GGA-PBEsol predicts that an atomically thin sheet of ZrSeTe has a work function of 4.95 eV.
GGA-PBE predicts that monoclinic In7ScN8 (C2/m, monoclinic) has a shortest distance from N to its first shell of neighbours of 2.288 Å and a longest distance from N to its first shell of neighbours of 2.370 Å.
PET-OMat-S (machine-learned potential) predicts that hexagonal ZnCdS2 (P-6m2, hexagonal) (starting from the Amm2 structure) has an energy relative to the P-6m2 structure of 0.00 meV/atom.
GGA-PBE gives monoclinic Hg4S3Te (Cm, monoclinic) (at a pressure of 4 GPa) a volume of 26.2 Å³ per atom.
GGA-PBEsol gives tetragonal TiZr2HfO8 (I-4, tetragonal) (uniaxial [001] strain of +3%) a volume of 11.1 Å³ per atom.
LDA gives CsCl-type ScMg (uniaxial [110] strain of -1%) a calculated band gap of 0.00 eV.
r²SCAN gives Hf3ZrO8 (P-42m) (-2% uniaxial strain along [001]) (remark: doubtful: two programs disagree under PBEsol) a shortest distance from Zr to its first shell of neighbours of 2.087 Å and a longest distance from Zr to its first shell of neighbours of 2.087 Å.
SCAN predicts that rhombohedral Al3GaEu2 (R-3m, rhombohedral) has a calculated band gap of 0.00 eV.
SCAN predicts that monoclinic TiSiO4 (titanium orthosilicate) (P2, monoclinic) (uniaxial [010] strain of +1.5%) has a calculated smallest direct gap of 4.480 eV.
GGA-PBEsol predicts that In3Cu3Sn2 (Pmm2) has a volume of 20.4 Å³ per atom.
MACE-MPA-0 (machine-learned potential) gives trigonal LaScO3 (lanthanum scandate) (P3m1, trigonal) an elastic constant C11 of 152.2 GPa, an elastic constant C12 of 132.9 GPa, an elastic constant C13 of 62.25 GPa, an elastic constant C33 of 118.0 GPa and an elastic constant C44 of 45.12 GPa.
SevenNet-l3i5 (machine-learned potential) predicts that CuAu-ordered Ga2AsP (biaxially strained by +3% in the (001) plane) has a volume of 22.7 Å³ per atom.
r²SCAN predicts that rhombohedral Cu3Mg4O7 (R-3m, rhombohedral) has a formation energy of -1.91 eV per atom.
PET-OMat-S+D3(BJ) (machine-learned potential) predicts that a sheet of ZrS2 (-1.5% biaxial strain in its plane) has an energy relative to the unstrained cell of 6.074 meV/atom and a mean in-plane stress, positive in tension of -1.794 N/m.
LDA predicts that an atomically thin sheet of SnAsSe3 (uniaxial strain of +4.8% in the sheet plane, transverse to the shortest primitive vector, no Poisson relaxation) has a calculated band gap of 0.59 eV.
GGA-PBEsol gives trigonal Mg2BaP2 (P-3m1, trigonal) (biaxially strained by +1.5% in the (0001) plane) a lowest optical phonon at the zone centre (negative if imaginary) of 106.7 cm⁻¹, a mean electronic relative permittivity of 8.544 and a long-wavelength refractive index (mean over directions) of 2.923.
LDA predicts that trigonal Bi2SnSb2Te7 (P-3m1, trigonal) (remark: doubtful: the gap is so narrow that the bands may be crossed or inverted) has a calculated band gap of 0.08 eV.
GGA-PBEsol predicts that tetragonal WNb2HfN2 (P4mm, tetragonal) has a lattice constant a of 3.119 Å, a lattice constant c of 8.025 Å, a density of 12.25 g/cm³ and a mean distance to the nearest neighbour of 2.183 Å.
In the lab, unstrained CdS (cubic, F-43m) shows a density of 4.82 g/cm³. In the lab, unstrained CdS (β (cubic), F-43m) shows a = 5.818 Å. GGA-PBE predicts that zinc-blende cadmium sulfide (biaxially strained by +3% in the (111) plane) has a lattice constant a of 6.008 Å, a density of 4.433 g/cm³, a mean distance to the nearest neighbour of 2.579 Å, a shortest distance from S to its first shell of neighbours of 2.579 Å, a longest distance from S to its first shell of neighbours of 2.611 Å and a strain normal to the (111) plane of -2.432 %.
PBE+D3(BJ) predicts that Mo2SSe3 (P3m1) (+0.75% biaxial strain in the (0001) plane) has a strain normal to the (0001) plane of -0.299 %.
HSEsol gives orthorhombic Ga2InAs3 (Imm2, orthorhombic) (biaxially strained by -0.5% in the (010) plane) a calculated smallest direct gap of 0.857 eV.
GGA-PBEsol predicts that hexagonal AlV (P-6m2, hexagonal) has a formation energy of -0.15 eV per atom.
SevenNet-0 (machine-learned potential) gives tetragonal GeSn2ZnO4 (P4mm, tetragonal) (remark: doubtful: it includes the strain energy of another functional's geometry) a formation energy of -1.19 eV per atom.
GGA-PBEsol gives NaNbS2 (P63/mmc) a calculated smallest direct gap of 1.411 eV.
GGA-PBE predicts that rhombohedral Al4C3 (R-3m) (+1.2% biaxial strain in the (11-20) plane) has a hole mass (harmonic mean over directions) of 0.687 m_e, an energy relative to the unstrained cell of 3.540 meV/atom and a mean in-plane stress, positive in tension of 4.032 GPa.
When ZnSe (F-43m) is measured, the band gap is 2.58 eV (298 K). GGA-PBEsol predicts that ZnSe (R3m) has a calculated band gap of 1.26 eV.
GGA-PBEsol predicts that CdZn4O5 (Imm2) has a formation energy of -1.38 eV per atom.
SCAN predicts that trigonal InBNP (P3m1, trigonal) (remark: doubtful: the gap is so narrow that the bands may be crossed or inverted) has a calculated smallest direct gap of 0.126 eV.
PBE+U gives monoclinic Fe4V3YO12 (C2/m, monoclinic) a lattice constant a of 10.61 Å, a lattice constant b of 7.594 Å, a lattice constant c of 7.540 Å and a β of the conventional cell of 134.7 °.
SevenNet-0 (machine-learned potential) gives monoclinic Al3InO6 (Pm, monoclinic) a formation energy of -2.46 eV per atom.
r²SCAN+D3(BJ) gives monoclinic HgInH2O2 (C2, monoclinic) (remark: doubtful: it includes the strain energy of another functional's geometry) a formation energy of -0.74 eV per atom.
Experimentally, SiC (3C, F-43m) at ambient pressure has an electronic permittivity of 6.38 (298 K). Experimentally, SiC (3C, zincblende, F-43m) at ambient pressure has a refractive index of 2.7 (298 K). Experimentally, SiC (phase not stated) at ambient pressure has a size of the birefringence of 0.043 (visible). PW91 predicts that 3C-silicon carbide (at a pressure of 10 GPa) has a mean electronic relative permittivity of 6.850, a long-wavelength refractive index (mean over directions) of 2.617 and a birefringence (extraordinary less ordinary index) of 0.000.